DFT results

According to r²SCAN+rVV10, Cs2LiScSb2 (Ibam) has a modulus of the lithium nuclear quadrupole coupling e²Qq/h of 0.082 MHz, a highest Li NQR frequency of 0.043 MHz, a principal component of the electric field gradient at the scandium site of 2.39 ×10²¹ V/m², a quadrupole asymmetry parameter for scandium of 0.89, a modulus of the scandium nuclear quadrupole coupling e²Qq/h of 12.7 MHz and a highest Sc NQR frequency of 2.49 MHz. According to r²SCAN+rVV10, RbMgInAs2 (C2/m) has a modulus of the magnesium nuclear quadrupole coupling e²Qq/h of 4.18 MHz, a highest Mg NQR frequency of 1.20 MHz, a principal component of the electric field gradient at the indium site of 10.7 ×10²¹ V/m², a quadrupole asymmetry parameter for indium of 0.50, a modulus of the indium nuclear quadrupole coupling e²Qq/h of 201 MHz and a highest In NQR frequency of 32.8 MHz.